Relaxed structures from a DFT study of Cu substituting for Ni at the coincidence interface of Si-terminated NiSi2(111) with Ti-terminated TiN(111)

They can include metastable forms and reference structures, such as a clean host or a free molecule. Learned potentials proposed many of the starting structures, and made any amorphous part.

A periodic cell (CuN36Ni34Si70Ti48), relaxed in r2SCAN with the first 45 atoms held:
189
Lattice="9.52 3.2978 0 -7.616 6.5957 0 0 0 25.4853" pbc="T T T"
N 3.16 1.16 19.832
N 0.298 1.735 19.925
N 5.089 3.35 19.925
N -3.524 4.99 19.925
N -2.553 2.259 19.969
N 7.909 2.808 19.999
N 2.236 3.923 19.963
N -0.642 4.45 19.999
N -6.387 5.575 19.963
N 4.115 6.116 19.999
N 1.256 6.656 20.042
N -1.602 7.174 19.963
Ti 4.713 1.685 20.968
Ti 1.928 2.243 20.968
Ti -4.779 6.147 20.968
Ti -0.06 0.109 21.111
Ti 3.859 4.474 21.111
Ti -1.936 5.493 21.111
Ti -0.968 2.774 21.222
Ti -3.791 3.374 21.222
Ti 6.621 3.927 21.222
Ti 0.981 4.978 21.207
Ti 2.846 7.258 21.207
Ti -0.061 7.733 21.207
Si 1.123 2.339 23.24
Si 5.199 2.334 23.24
Si -4.46 5.403 23.24
Si 2.999 5.609 23.225
Si -0.523 5.67 23.225
Si 1.291 8.69 23.225
Si -2.553 2.259 23.274
Ni 3.16 1.16 23.7
Ni -0.689 1.115 23.899
Ni -2.493 4.446 23.899
Ni 5.044 4.515 23.899
Ni 1.221 4.475 24.158
Ni 3.162 7.718 24.158
Ni -0.617 7.777 24.158
Si -0.659 3.339 24.746
Si 3.171 3.349 24.654
Si 6.956 3.378 24.746
Si -6.358 6.672 24.654
Si -2.567 6.651 24.654
Si 5.086 6.657 24.746
Si 1.256 6.656 24.872
Si 3.155 1.164 0.644
Si -0.659 1.158 0.753
Si -2.549 4.463 0.752
Si 5.055 4.47 0.752
Si 1.25 4.468 0.904
Si -0.65 7.758 0.904
Si 3.148 7.759 0.904
Ni 3.191 3.337 1.548
Ni -6.362 6.707 1.55
Ni -0.68 3.338 1.595
Ni 6.95 3.397 1.597
Ni -2.598 6.644 1.551
Ni 5.091 6.654 1.593
Ni 1.249 6.662 1.7
Si 1.263 2.282 2.349
Si -4.484 5.566 2.348
Si 5.063 2.246 2.354
Si -2.56 2.266 2.407
Si 3.175 5.546 2.358
Si -0.678 5.552 2.361
Si 1.252 8.887 2.359
Si -0.671 3.358 3.922
Si 3.178 3.353 3.891
Si 6.949 3.381 3.926
Si -2.591 6.649 3.895
Si -6.373 6.7 3.892
Si 5.064 6.663 3.92
Si 1.242 6.666 3.97
Ni 5.072 2.236 4.691
Ni 1.261 2.31 4.679
Ni -4.51 5.564 4.677
Ni -0.676 5.561 4.681
Ni 3.159 5.556 4.675
Ni 1.245 8.883 4.675
Ni -2.568 2.272 4.75
Si -0.629 1.18 5.451
Si 3.142 1.169 5.476
Si 5.037 4.44 5.461
Si -2.589 4.495 5.458
Si 1.244 4.491 5.49
Si -0.644 7.756 5.487
Si 3.128 7.757 5.481
Si 5.036 2.24 7.044
Si 1.273 2.296 7.029
Si -4.499 5.59 7.027
Si -0.67 5.591 7.025
Si 3.132 5.557 7.018
Si 1.252 8.869 7.015
Si -2.575 2.277 7.053
Ni -0.618 1.161 7.739
Ni 3.134 1.17 7.771
Ni 4.998 4.445 7.756
Ni -2.576 4.528 7.751
Ni 1.248 4.514 7.823
Ni -0.638 7.751 7.813
Ni 3.107 7.755 7.804
Si -0.667 3.373 8.463
Si 6.943 3.387 8.458
Si 5.054 6.677 8.476
Si 3.111 3.291 8.721
Si -6.311 6.676 8.696
Si -2.621 6.746 8.717
Si 1.238 6.679 8.688
Si -0.619 1.19 10.055
Si -2.548 4.533 10.051
Si 5.003 4.465 10.071
Si 1.253 4.513 10.176
Si 3.143 7.748 10.155
Si -0.637 7.79 10.166
Ni -0.714 3.391 10.696
Ni 6.99 3.462 10.682
Ni 5.09 6.644 10.71
Ni 3.072 3.425 11.087
Ni -2.447 6.729 11.077
Ni 1.253 6.699 11.083
Cu -6.344 6.556 11.22
Si -2.558 2.296 11.642
Si 0.942 2.327 11.684
Si 5.22 2.603 11.704
Si -0.626 5.48 11.678
Si 3.237 5.641 11.682
Si 1.079 8.93 11.717
Si 3.217 1.186 11.805
Si -4.132 5.272 11.767
Ti -0.93 2.859 13.694
Ti -3.873 3.362 13.708
Ti 6.682 3.856 13.685
Ti 0.973 5.035 13.735
Ti 2.798 7.212 13.744
Ti 0.01 0.074 13.846
Ti 3.802 4.42 13.823
Ti -1.95 5.571 13.825
Ti -0.002 7.698 13.754
Ti 4.745 1.664 13.903
Ti 1.937 2.265 13.896
Ti -4.809 6.143 13.911
N -1.28 1.182 14.903
N -2.252 3.898 14.905
N 5.402 4.991 14.901
N 1.556 0.641 15.037
N 6.366 2.247 14.961
N 3.514 2.806 15.027
N 0.623 3.386 14.962
N -5.116 4.442 14.96
N 2.539 5.57 14.964
N -0.318 6.08 14.97
N -3.205 6.626 15.033
N 1.553 8.302 14.97
Ti -2.551 2.255 16.13
Ti 3.161 1.162 16.229
Ti 0.283 1.724 16.191
Ti 7.913 2.81 16.173
Ti 5.09 3.37 16.187
Ti 2.213 3.923 16.198
Ti -0.646 4.449 16.169
Ti -3.504 4.981 16.192
Ti -6.373 5.548 16.205
Ti 4.119 6.111 16.169
Ti 1.258 6.655 16.199
Ti -1.587 7.193 16.202
N -0.038 0.058 17.459
N 4.772 1.714 17.454
N 1.876 2.277 17.454
N -0.98 2.811 17.457
N -3.817 3.344 17.456
N 6.66 3.918 17.457
N 3.806 4.479 17.456
N 0.941 5.015 17.466
N -1.901 5.535 17.459
N -4.78 6.084 17.456
N 2.835 7.2 17.468
N -0.005 7.748 17.468
Ti 1.555 0.606 18.689
Ti -1.286 1.159 18.742
Ti 6.364 2.26 18.735
Ti 3.483 2.827 18.69
Ti 0.606 3.384 18.735
Ti -2.232 3.905 18.741
Ti -5.106 4.43 18.736
Ti 5.381 5.011 18.741
Ti -3.173 6.642 18.69
Ti 2.521 5.566 18.768
Ti -0.32 6.105 18.77
Ti 1.567 8.296 18.771

A periodic cell (CuN36Ni34Si70Ti48), relaxed in r2SCAN with the first 45 atoms held:
189
Lattice="9.52 3.2978 0 -7.616 6.5957 0 0 0 25.4853" pbc="T T T"
N 3.16 1.16 19.832
N 0.298 1.735 19.925
N 5.089 3.35 19.925
N -3.524 4.99 19.925
N -2.553 2.259 19.969
N 7.909 2.808 19.999
N 2.236 3.923 19.963
N -0.642 4.45 19.999
N -6.387 5.575 19.963
N 4.115 6.116 19.999
N 1.256 6.656 20.042
N -1.602 7.174 19.963
Ti 4.713 1.685 20.968
Ti 1.928 2.243 20.968
Ti -4.779 6.147 20.968
Ti -0.06 0.109 21.111
Ti 3.859 4.474 21.111
Ti -1.936 5.493 21.111
Ti -0.968 2.774 21.222
Ti -3.791 3.374 21.222
Ti 6.621 3.927 21.222
Ti 0.981 4.978 21.207
Ti 2.846 7.258 21.207
Ti -0.061 7.733 21.207
Si 1.123 2.339 23.24
Si 5.199 2.334 23.24
Si -4.46 5.403 23.24
Si 2.999 5.609 23.225
Si -0.523 5.67 23.225
Si 1.291 8.69 23.225
Si -2.553 2.259 23.274
Ni 3.16 1.16 23.7
Ni -0.689 1.115 23.899
Ni -2.493 4.446 23.899
Ni 5.044 4.515 23.899
Ni 1.221 4.475 24.158
Ni 3.162 7.718 24.158
Ni -0.617 7.777 24.158
Si -0.659 3.339 24.746
Si 3.171 3.349 24.654
Si 6.956 3.378 24.746
Si -6.358 6.672 24.654
Si -2.567 6.651 24.654
Si 5.086 6.657 24.746
Si 1.256 6.656 24.872
Si 3.159 1.16 0.645
Si -0.654 1.154 0.753
Si -2.545 4.457 0.752
Si 5.059 4.465 0.752
Si 1.255 4.463 0.904
Si -0.645 7.753 0.904
Si 3.154 7.754 0.904
Ni 3.196 3.332 1.55
Ni -0.674 3.333 1.595
Ni 6.958 3.393 1.596
Ni -2.594 6.637 1.551
Ni 5.097 6.648 1.595
Ni -6.356 6.702 1.551
Ni 1.255 6.657 1.699
Si 5.072 2.239 2.351
Si -2.553 2.259 2.407
Si 1.269 2.277 2.351
Si -0.672 5.546 2.36
Si 3.18 5.541 2.359
Si -4.478 5.559 2.351
Si 1.259 8.88 2.36
Si -0.658 3.349 3.922
Si 3.19 3.341 3.893
Si 6.965 3.37 3.924
Si -2.582 6.637 3.893
Si -6.362 6.691 3.894
Si 5.076 6.652 3.922
Si 1.255 6.656 3.969
Ni 5.09 2.223 4.684
Ni 1.272 2.3 4.685
Ni -4.5 5.55 4.684
Ni 3.17 5.545 4.676
Ni -0.664 5.552 4.676
Ni 1.259 8.869 4.677
Ni -2.554 2.259 4.751
Si -0.615 1.165 5.454
Si 3.159 1.159 5.471
Si 5.051 4.425 5.455
Si -2.574 4.484 5.455
Si 1.255 4.482 5.492
Si -0.628 7.743 5.491
Si 3.139 7.743 5.492
Si 5.06 2.221 7.035
Si 1.289 2.276 7.036
Si 3.149 5.54 7.019
Si -4.489 5.578 7.036
Si -0.659 5.574 7.019
Si 1.274 8.855 7.019
Si -2.554 2.259 7.05
Ni -0.596 1.138 7.744
Ni 5.017 4.422 7.745
Ni -2.56 4.515 7.746
Ni 3.159 1.16 7.76
Ni 1.261 4.5 7.827
Ni -0.616 7.73 7.826
Ni 3.12 7.739 7.827
Si -0.657 3.347 8.457
Si 6.961 3.371 8.456
Si 5.078 6.654 8.457
Si 3.127 3.271 8.723
Si -6.27 6.673 8.723
Si -2.614 6.727 8.723
Si 1.254 6.657 8.699
Si -0.606 1.121 10.054
Si 5.007 4.439 10.054
Si -2.542 4.514 10.055
Si 1.239 4.443 10.174
Si 3.178 7.749 10.174
Si -0.654 7.776 10.173
Ni -0.715 3.325 10.682
Ni 6.97 3.432 10.681
Ni 5.125 6.616 10.681
Ni 3.063 3.428 11.102
Ni -6.374 6.538 11.102
Ni -2.445 6.704 11.101
Cu 1.256 6.656 11.218
Si -2.554 2.26 11.634
Si 0.909 2.208 11.7
Si 5.192 2.582 11.698
Si -4.245 5.284 11.697
Si -0.673 5.362 11.709
Si 3.341 5.635 11.71
Si 1.097 8.972 11.708
Si 3.159 1.16 11.774
Ti -0.937 2.863 13.685
Ti 6.681 3.857 13.684
Ti 0.97 5.04 13.749
Ti 5.636 6.655 13.684
Ti 2.798 7.22 13.75
Ti -0.004 7.712 13.748
Ti 0.017 0.087 13.841
Ti 3.799 4.419 13.842
Ti -1.955 5.573 13.84
Ti 4.736 1.661 13.899
Ti 1.938 2.277 13.898
Ti -4.813 6.141 13.898
N -1.282 1.184 14.903
N -2.258 3.899 14.902
N 5.4 4.994 14.903
N 1.56 0.647 15.031
N 6.359 2.247 14.958
N 3.514 2.803 15.032
N 0.618 3.389 14.958
N -5.117 4.442 14.958
N 2.538 5.575 14.968
N -0.323 6.086 14.968
N -3.212 6.628 15.031
N 1.55 8.309 14.967
Ti -2.553 2.26 16.126
Ti 3.159 1.161 16.228
Ti 0.282 1.727 16.189
Ti 7.91 2.811 16.171
Ti 5.088 3.369 16.189
Ti 2.211 3.924 16.203
Ti -0.647 4.45 16.171
Ti -3.509 4.981 16.188
Ti -6.376 5.553 16.203
Ti 4.117 6.113 16.172
Ti 1.255 6.657 16.198
Ti -1.589 7.196 16.202
N -0.04 0.059 17.457
N 4.77 1.714 17.455
N 1.874 2.278 17.455
N -0.981 2.812 17.456
N -3.817 3.345 17.456
N 6.66 3.92 17.456
N 3.805 4.481 17.458
N 0.939 5.017 17.467
N -1.904 5.536 17.457
N -4.782 6.084 17.455
N 2.833 7.203 17.468
N -0.006 7.75 17.467
Ti 1.554 0.607 18.689
Ti -1.286 1.159 18.74
Ti 6.364 2.26 18.735
Ti 3.483 2.827 18.69
Ti 0.605 3.385 18.735
Ti -2.232 3.905 18.74
Ti -5.106 4.431 18.735
Ti 5.381 5.011 18.741
Ti -3.174 6.642 18.689
Ti 2.52 5.567 18.77
Ti -0.321 6.106 18.77
Ti 1.567 8.296 18.77

A periodic cell (CuN36Ni34Si70Ti48), relaxed in r2SCAN with the first 45 atoms held:
189
Lattice="9.52 3.2978 0 -7.616 6.5957 0 0 0 25.4853" pbc="T T T"
N 3.16 1.16 19.832
N 0.298 1.735 19.925
N 5.089 3.35 19.925
N -3.524 4.99 19.925
N -2.553 2.259 19.969
N 7.909 2.808 19.999
N 2.236 3.923 19.963
N -0.642 4.45 19.999
N -6.387 5.575 19.963
N 4.115 6.116 19.999
N 1.256 6.656 20.042
N -1.602 7.174 19.963
Ti 4.713 1.685 20.968
Ti 1.928 2.243 20.968
Ti -4.779 6.147 20.968
Ti -0.06 0.109 21.111
Ti 3.859 4.474 21.111
Ti -1.936 5.493 21.111
Ti -0.968 2.774 21.222
Ti -3.791 3.374 21.222
Ti 6.621 3.927 21.222
Ti 0.981 4.978 21.207
Ti 2.846 7.258 21.207
Ti -0.061 7.733 21.207
Si 1.123 2.339 23.24
Si 5.199 2.334 23.24
Si -4.46 5.403 23.24
Si 2.999 5.609 23.225
Si -0.523 5.67 23.225
Si 1.291 8.69 23.225
Si -2.553 2.259 23.274
Ni 3.16 1.16 23.7
Ni -0.689 1.115 23.899
Ni -2.493 4.446 23.899
Ni 5.044 4.515 23.899
Ni 1.221 4.475 24.158
Ni 3.162 7.718 24.158
Ni -0.617 7.777 24.158
Si -0.659 3.339 24.746
Si 3.171 3.349 24.654
Si 6.956 3.378 24.746
Si -6.358 6.672 24.654
Si -2.567 6.651 24.654
Si 5.086 6.657 24.746
Si 1.256 6.656 24.872
Si 3.159 1.159 0.646
Si -0.653 1.154 0.754
Si -2.545 4.457 0.753
Si 5.06 4.464 0.753
Si 1.255 4.463 0.905
Si -0.644 7.753 0.905
Si 3.154 7.753 0.905
Ni 3.196 3.331 1.55
Ni -0.675 3.335 1.598
Ni 6.96 3.393 1.597
Ni -2.593 6.637 1.55
Ni 5.097 6.646 1.595
Ni -6.356 6.699 1.551
Ni 1.256 6.655 1.702
Si 1.268 2.275 2.349
Si -4.476 5.558 2.35
Si 5.073 2.239 2.35
Si -2.553 2.259 2.41
Si -0.672 5.547 2.365
Si 3.181 5.54 2.362
Si 1.259 8.879 2.364
Si -0.659 3.35 3.927
Si 3.19 3.34 3.893
Si 6.966 3.37 3.925
Si -2.579 6.637 3.893
Si 5.078 6.65 3.923
Si -6.362 6.686 3.894
Si 1.256 6.653 3.974
Ni 5.091 2.224 4.681
Ni 1.271 2.295 4.679
Ni -4.496 5.549 4.68
Ni 3.174 5.543 4.682
Ni -0.664 5.554 4.688
Ni 1.259 8.867 4.683
Ni -2.553 2.258 4.755
Si -0.616 1.164 5.458
Si 3.16 1.158 5.465
Si 5.053 4.422 5.464
Si -2.574 4.482 5.462
Si 1.257 4.476 5.488
Si -0.63 7.746 5.5
Si 3.144 7.742 5.489
Si 5.059 2.219 7.032
Si 1.286 2.272 7.028
Si 3.15 5.537 7.026
Si -4.482 5.574 7.031
Si -0.655 5.579 7.034
Si 1.28 8.848 7.028
Si -2.555 2.263 7.057
Ni -0.597 1.137 7.751
Ni 3.159 1.157 7.751
Ni 5.017 4.417 7.763
Ni -2.558 4.513 7.757
Ni 1.261 4.489 7.817
Ni -0.617 7.739 7.842
Ni 3.132 7.738 7.82
Si -0.652 3.353 8.468
Si 6.965 3.372 8.459
Si 5.076 6.654 8.472
Si 3.114 3.263 8.717
Si 1.265 6.646 8.685
Si -6.258 6.661 8.708
Si -2.617 6.727 8.72
Si -0.546 1.144 10.053
Si 4.974 4.426 10.072
Si -2.545 4.517 10.067
Si 1.253 4.458 10.175
Si -0.619 7.713 10.193
Si 3.164 7.73 10.175
Ni -0.707 3.349 10.698
Ni 5.111 6.592 10.703
Cu 7.031 3.438 10.769
Ni 3.069 3.401 11.099
Ni -6.353 6.555 11.073
Ni 1.267 6.629 11.073
Ni -2.467 6.708 11.094
Si 0.927 2.234 11.7
Si -2.542 2.325 11.685
Si 5.177 2.536 11.681
Si -4.254 5.272 11.698
Si -0.633 5.439 11.682
Si 3.251 5.62 11.687
Si 1.228 8.833 11.692
Si 3.146 1.144 11.784
Ti -0.934 2.86 13.702
Ti -3.882 3.366 13.705
Ti 6.671 3.864 13.702
Ti 0.971 5.042 13.736
Ti 2.793 7.217 13.74
Ti 0.002 7.711 13.74
Ti 0.012 0.082 13.825
Ti 3.795 4.425 13.831
Ti -1.95 5.569 13.826
Ti 4.738 1.661 13.9
Ti 1.939 2.276 13.9
Ti -4.812 6.139 13.898
N -1.284 1.183 14.902
N -2.256 3.9 14.909
N 5.398 4.996 14.905
N 1.554 0.643 15.026
N 6.36 2.246 14.957
N 3.515 2.806 15.029
N 0.622 3.389 14.959
N -5.121 4.444 14.961
N 2.536 5.574 14.967
N -0.323 6.087 14.964
N -3.208 6.625 15.027
N 1.55 8.308 14.968
Ti -2.553 2.259 16.134
Ti 3.159 1.16 16.225
Ti 0.28 1.724 16.188
Ti 7.91 2.812 16.169
Ti 5.087 3.371 16.189
Ti 2.21 3.923 16.201
Ti -0.646 4.451 16.169
Ti -3.507 4.983 16.189
Ti -6.377 5.553 16.2
Ti 4.117 6.112 16.171
Ti 1.254 6.656 16.197
Ti -1.589 7.196 16.199
N -0.04 0.059 17.457
N 4.769 1.714 17.453
N 1.874 2.277 17.453
N -0.98 2.812 17.457
N -3.818 3.346 17.457
N 6.66 3.919 17.457
N 3.804 4.481 17.457
N 0.939 5.017 17.466
N -1.903 5.537 17.457
N -4.782 6.084 17.454
N 2.833 7.203 17.467
N -0.006 7.75 17.466
Ti 1.554 0.607 18.688
Ti -1.286 1.159 18.741
Ti 6.364 2.259 18.735
Ti 3.483 2.827 18.689
Ti 0.606 3.385 18.735
Ti -2.232 3.905 18.741
Ti -5.106 4.431 18.735
Ti 5.381 5.011 18.741
Ti -3.174 6.643 18.689
Ti 2.52 5.566 18.769
Ti -0.321 6.106 18.769
Ti 1.567 8.297 18.769

A periodic cell (CuN36Ni34Si70Ti48), relaxed in r2SCAN with the first 45 atoms held:
189
Lattice="9.52 3.2978 0 -7.616 6.5957 0 0 0 25.4853" pbc="T T T"
N 3.16 1.16 19.832
N 0.298 1.735 19.925
N 5.089 3.35 19.925
N -3.524 4.99 19.925
N -2.553 2.259 19.969
N 7.909 2.808 19.999
N 2.236 3.923 19.963
N -0.642 4.45 19.999
N -6.387 5.575 19.963
N 4.115 6.116 19.999
N 1.256 6.656 20.042
N -1.602 7.174 19.963
Ti 4.713 1.685 20.968
Ti 1.928 2.243 20.968
Ti -4.779 6.147 20.968
Ti -0.06 0.109 21.111
Ti 3.859 4.474 21.111
Ti -1.936 5.493 21.111
Ti -0.968 2.774 21.222
Ti -3.791 3.374 21.222
Ti 6.621 3.927 21.222
Ti 0.981 4.978 21.207
Ti 2.846 7.258 21.207
Ti -0.061 7.733 21.207
Si 1.123 2.339 23.24
Si 5.199 2.334 23.24
Si -4.46 5.403 23.24
Si 2.999 5.609 23.225
Si -0.523 5.67 23.225
Si 1.291 8.69 23.225
Si -2.553 2.259 23.274
Ni 3.16 1.16 23.7
Ni -0.689 1.115 23.899
Ni -2.493 4.446 23.899
Ni 5.044 4.515 23.899
Ni 1.221 4.475 24.158
Ni 3.162 7.718 24.158
Ni -0.617 7.777 24.158
Si -0.659 3.339 24.746
Si 3.171 3.349 24.654
Si 6.956 3.378 24.746
Si -6.358 6.672 24.654
Si -2.567 6.651 24.654
Si 5.086 6.657 24.746
Si 1.256 6.656 24.872
Si 3.171 1.17 0.641
Si -0.637 1.166 0.747
Si -2.539 4.47 0.746
Si 5.073 4.473 0.745
Si 1.266 4.478 0.901
Si -0.628 7.766 0.902
Si 3.164 7.763 0.9
Ni 3.21 3.347 1.539
Ni -6.34 6.71 1.548
Ni -2.578 6.652 1.543
Ni -0.669 3.351 1.582
Ni 6.98 3.413 1.585
Ni 5.107 6.652 1.582
Ni 1.27 6.668 1.706
Si 1.277 2.295 2.321
Si 5.094 2.26 2.327
Si -4.456 5.564 2.332
Si -2.539 2.279 2.398
Si -0.659 5.561 2.359
Si 3.196 5.555 2.36
Si 1.275 8.896 2.356
Si -0.643 3.384 3.902
Si 3.218 3.373 3.875
Si 7.001 3.41 3.907
Si -6.333 6.708 3.883
Si -2.548 6.665 3.879
Si 5.097 6.665 3.904
Si 1.282 6.682 3.975
Ni 1.286 2.337 4.632
Ni 5.136 2.268 4.645
Ni -2.531 2.301 4.74
Ni -4.459 5.553 4.651
Ni -0.643 5.58 4.681
Ni 3.197 5.567 4.684
Ni 1.286 8.904 4.675
Si 3.19 1.188 5.35
Si -0.591 1.209 5.426
Si -2.539 4.509 5.483
Si 1.278 4.509 5.487
Si 5.09 4.46 5.454
Si -0.6 7.776 5.482
Si 3.172 7.774 5.474
Si -2.522 2.313 7.047
Si 1.312 2.34 6.969
Si 5.123 2.277 6.983
Si -4.43 5.581 6.989
Si -0.606 5.608 7.027
Si 3.189 5.589 7.029
Si 1.303 8.89 7.013
Ni 3.205 1.197 7.558
Ni -0.569 1.209 7.704
Ni -2.494 4.535 7.804
Ni 1.302 4.54 7.821
Ni 5.073 4.467 7.754
Ni -0.584 7.77 7.816
Ni 3.167 7.787 7.797
Si 7.003 3.404 8.468
Si 5.103 6.699 8.489
Si 3.176 3.337 8.645
Si -0.581 3.405 8.554
Si -6.254 6.714 8.662
Si 1.313 6.701 8.717
Si -2.547 6.75 8.665
Cu 3.205 1.207 9.831
Si -0.596 1.211 9.955
Si -2.462 4.532 10.12
Si 5.1 4.514 10.078
Si 1.34 4.531 10.208
Si -0.59 7.818 10.181
Si 3.185 7.943 10.19
Ni 7.076 3.464 10.71
Ni 5.105 6.716 10.724
Ni -0.582 3.389 10.845
Ni 3.245 3.481 10.997
Ni -2.442 6.761 11.083
Ni 1.309 6.77 11.095
Si -0.581 5.579 11.646
Si 1.402 9.064 11.631
Si -2.537 2.311 11.66
Si 5.271 2.593 11.706
Si 3.263 5.656 11.662
Si -4.091 5.302 11.835
Si 0.572 1.655 11.922
Si 3.062 1.132 11.984
Ti -3.87 3.361 13.725
Ti 6.667 3.866 13.715
Ti 0.946 5.037 13.699
Ti 2.794 7.205 13.747
Ti 0 7.727 13.683
Ti -0.949 2.828 13.751
Ti 3.792 4.403 13.809
Ti -1.949 5.571 13.808
Ti -0.007 0.069 13.899
Ti 4.738 1.674 13.906
Ti 1.902 2.254 13.906
Ti -4.798 6.119 13.974
N -1.294 1.176 14.947
N -2.263 3.902 14.919
N 5.389 4.988 14.906
N 2.526 5.56 14.949
N 6.362 2.245 14.964
N 3.497 2.801 15.03
N 0.61 3.386 14.961
N -0.321 6.097 14.951
N -3.196 6.629 15.04
N 4.396 7.723 14.98
N 1.543 8.277 14.975
N 1.553 0.636 15.067
Ti 3.16 1.165 16.244
Ti 0.281 1.722 16.223
Ti -2.561 2.254 16.154
Ti 7.906 2.8 16.185
Ti 5.082 3.37 16.192
Ti 2.2 3.925 16.192
Ti -0.651 4.448 16.166
Ti -3.505 4.978 16.208
Ti -6.377 5.54 16.222
Ti 4.112 6.103 16.172
Ti 1.248 6.648 16.188
Ti -1.589 7.191 16.194
N -0.044 0.054 17.469
N 4.772 1.712 17.456
N 1.874 2.279 17.461
N -0.985 2.814 17.466
N -3.825 3.342 17.465
N 6.654 3.915 17.463
N 3.799 4.474 17.457
N 0.936 5.013 17.463
N -1.902 5.536 17.46
N -4.783 6.082 17.465
N 2.828 7.194 17.47
N -0.007 7.743 17.469
Ti 1.553 0.604 18.696
Ti -1.289 1.158 18.749
Ti 6.362 2.259 18.736
Ti 3.481 2.826 18.69
Ti 0.605 3.385 18.737
Ti -2.233 3.905 18.745
Ti -5.107 4.428 18.741
Ti 5.378 5.01 18.745
Ti -3.173 6.642 18.694
Ti 2.518 5.565 18.768
Ti -0.321 6.105 18.767
Ti 1.565 8.294 18.773
